an O vacancy near the interface of SiO2 on Si(001) (model 3), 0.1 Å into the amorphous SiO2 from interface 1, total charge 0, reaction: Si-Si + NH3 → Si-NH2 + H-Si by r2SCAN + harmonic transition-state theory (remark: one path at one site in one model; the bonds that change differ from those named; only H's modes are counted, with one too many at the saddle; no tunnelling; not checked against measurements) → hydrogen-to-deuterium isotope effect on the forward reaction rate at 125 °C 1.6, hydrogen-to-deuterium isotope effect on the forward reaction rate at 400 °C 1.3, reverse-rate isotope ratio, H over D, at T = 125 °C 0.5, reverse-rate isotope ratio, H over D, at T = 400 °C 0.7
reaction ZrCp2Cl2* → ZrCp2Cl* + Cl* on Al-terminated D023-ZrAl3(110) by rev-vdW-DF2 (remark: this method puts whole depositions too far uphill) → reaction energy relative to isolated adsorbed species, without coadsorbate interactions -0.54 eV
the gas-phase protolysis MoOCl3 + CH3CH(CH3)OH → MoO(CH3CH(CH3)O)Cl2 + HCl by PBE0-D3(BJ)//ωB97X-D3(BJ) (remark: the same calculation in ωB97M-V missed its lab check on activation energies; the saddle lies below the separated products) → ΔH‡ (298 K, doublet path, vs. separated reactants) -26.1 kJ/mol
TaN [P-62m], ε-phase structure by r2SCAN → q_Bader(N), 5-fold Ta-coordinated site -1.69 e, q_Bader(Ta), 6-fold N-coordinated site 1.89 e, q_Bader(Ta), 3-fold N-coordinated site 1.28 e
BAs (F-43m) with Ge on 6.25% of the B sites (2.3×10²¹ cm⁻³), periodic array of neutral dopants, at the undoped r2SCAN lattice, no spin-orbit coupling by r2SCAN (remark: not checked against measurements) → EF − EC (rigid-band approximation, undoped host at the same electron concentration) 0.440 eV, DOS(EF) of the pristine host under equivalent rigid-band electron doping 9.4e+21 per eV per cm³
BN [F-43m, no. 216], C(N)–C(B) center, lowest-energy structure taken separately for each charge by DD-r2SCAN (remark: not checked against measurements) → trace of the relaxation volume tensor for q = +1, EF at the VBM 0.7 Å3, relaxation volume ΔV_rel of the +1 charge state, Fermi energy at the conduction band edge 1.3 Å3, lowest (most negative or least positive) strain derivative of the formation energy among defect orientations, (001) biaxial tension, charge state +1, Fermi level at the valence band maximum -64 meV/%, largest (most positive) strain derivative of the formation energy among defect orientations, (001) biaxial tension, charge state +1, Fermi level at the valence band maximum -13 meV/%, dE_f/dε for uniaxial stress ∥ [110] (ε > 0 in tension, q = +1, EF = E_VBM, min. over orientations) -33 meV/%, max. dE_f/dε over orientations (uniaxial stress ∥ [110], tensile ε > 0, q = +1, EF = E_VBM) 6 meV/%
slab of Si(100)-(2×1) with each dimer atom capped by one H and HCl subsequently added at an areal density of 5.1 nm⁻², recoil ejection of H from the surface, H atom 1.55 Å below the topmost atom, with 1 H-Si bond to the surface, recoil along the outward surface normal, 1.18 nm² cell, 0 K by r2SCAN+rVV10 on r2SCAN geometries (remark: the same calculation in r2SCAN missed its lab check on differences between elements' cohesive energies) → energy required to fully detach neutral H without re-optimisation of any atomic positions 3.82 eV
β-Si₃N₄(0001) (6.0 OH/nm², 6.0 NH/nm²) after uptake of 1.3 HCl/nm², removal of one surface atom as NH3(g), surface unit cell of 1.50 nm² by RPBE//r2SCAN+rVV10 (remark: not checked against measurements; a rebuilt layer, which a real surface needn't reach; an upper bound; the starting surface has a lower form) → lowest removal energy found among the sites, with any ligands supplied by the surface 2.69 eV
zircon-type HfSiO₄, Fe(Hf) defect, lowest-energy structure taken separately for each charge by r2SCAN (remark: the supercell may bias an open shell's anisotropy; not checked against measurements) → linear strain dependence of the formation energy under in-plane biaxial tension on (001), defect charge -1, Fermi level pinned at the valence band edge 90 meV/%, linear coefficient of E_f(ε) for uniaxial stress in the [100] direction, ε > 0 in tension, charge state -1, εF at the VBM 43 meV/%
complex of hydrogen with silicon-site phosphorus close to where HfSiO₄ meets (001)-oriented Si, 3.2 Å below the upper HfSiO₄/Si(001) interface (interface 1), in the Si by HISS (remark: one site in one model; its depth differs with its charge; not checked against measurements) → reaction energy ΔE for passivation with a reservoir of H₂ molecules (Fermi level in the middle of the silicon band gap, negative when exothermic) 0.24 eV
monoclinic ZrO2 [P21/c], Si on Zr's site next to interstitial F, charge -1, C1 symmetry, local vibrational mode: the highest of 4, shared by the defect's Si and F by HSE06 at r2SCAN's lattice (remark: its lab check passed, but had no case like this) → harmonic vibrational wavenumber 1075 1/cm
beta-Ga2O3 [C2/m], Mg on Ga's site next to a vacancy of Ga, on the Ga site with 4 O neighbours at a mean 1.84 Å and the Ga site with 4 O neighbours at a mean 1.84 Å, net spin 1 μB at charge +1 and 2 μB at charge 0, in a metastable form at charge 0 by DD-r2SCAN (remark: the same atoms are lower as another defect; one charge is never the lowest (negative U); the pair isn't bound at some charges; the host also self-traps holes; such values missed their lab check) → vertical emission energy for radiative hole capture at charge state 0 0.43 eV
gaseous SnClBr3, name: tribromochlorotin by binary-encounter-Bethe (BEB) theory on Hartree-Fock orbitals with an ωB97M-V threshold (remark: this method missed its lab check) → peak electron-impact TICS 17.2 Å²
an O vacancy near the interface of HfO2/SiO2 on Si0.75Ge0.25(001) strained to Si, 0.7 Å into the amorphous SiO2 from interface 1, the upper (001) face of Si0.75Ge0.25 against SiO2, total charge 0, reaction: Si-Si + H2O → Si-OH + H-Si by r2SCAN+rVV10 (remark: one path at one site in one model; not checked against measurements) → initial-state energy relative to the isolated neutral site and gas-phase H₂O -0.37 eV, transition-state energy relative to the isolated neutral site and gas-phase H₂O 0.31 eV, final-state energy relative to the isolated neutral site and gas-phase H₂O -1.83 eV
conversion of Ru(acac)2(CO)₂* to co-adsorbed Ru(CH₃C(O)CHC(CH₂)O)(acac)(CO)₂* and H* on Ru(10-15) covered beforehand with 5.9 NH per nm², 1.69 nm² cell, acac: acetylacetonate by RPBE//rev-vdW-DF2 (remark: the search may have missed a lower arrangement of the layer) → saddle-point energy with respect to the gaseous reactant 1.55 eV
Rh(C₂H₄)₂(acac) adsorbed on the (111) facet of rhodium precovered with 10.2 H per square nanometre, 1.57 nm² cell, acac: acetylacetonate by rev-vdW-DF2 → net Bader charge of the adsorbate -0.31 e, work function change upon adsorption, ΔΦ -1.02 eV, ω_max of the adsorbate (harmonic) 3111 1/cm